Calculated properties

formula; space group; case; functional; result
Eu₂CoS₂Te₂O₁₄; P-1, triclinic; Se replacing O (Se_O) (site 7 of 7), 1 in 28; HSE; ΔE_sub 4.0 eV
Zr₂O; -; (010)-oriented film, about 8 Å thick; PBEsol+U; workfunction 3.8 eV
Ba₆NiAu; P-31c, trigonal; (11-20) face, 7.7 Å film; MACE-MPA-0 (machine-learned potential); surface energy σ 0.3 J/m²
Zr2WSi2; P4/mbm; (100) surface, 10.0 Å film; r²SCAN; "nearest-neighbor distance averaged over all atoms 2.578 Å; height difference between the highest and lowest nuclei in the film 8.797 Å; smallest interatomic separation 2.428 Å"
Rb₂MnCu₂Te₄; C2/m, monoclinic; (110) face, 7.6 Å film; GGA-PBEsol; surface energy σ 0.3 J/m²
La₃Ni₄InGa; Cm, monoclinic; -; GGA-PBEsol; mixing enthalpy with respect to C2/m La₃Ni₄Ga₂ and C2/m La₃Ni₄In₂ 0.904 meV per atom
KNaHgTe₂; I-4m2, tetragonal; neutral K vacancy (V_K), 25-atom cell; DFT-LDA; "calculated maximum bandgap in the neighbourhood of the Fermi energy 0.283 eV; calculated HOMO-LUMO gap 0.000 eV"
K5AuO2Te; No. 123; neutral antisite Te on the Au sublattice, vs. pure elements, 36 atoms/cell; GGA-PBEsol; ΔEf 0.0 eV
Nb3CN2; P-62m; (10-10) surface, 17.8 Å film; GGA-PBEsol; workfunction 4.0 eV
LaCoGeN; P4/nmm, tetragonal; (100) face, 9.6 Å film; HSE; mean density of states in a window of roughly ±0.2 eV centred on EF 0.315 states/eV per atom
LaNiO₆I; P312, trigonal; -; GGA-PBEsol; net spin moment 0.2 Bohr magnetons per atom
YCuBC; P4/nmm, tetragonal; (100) face, 8.9 Å film; HISS; workfunction 3.6 eV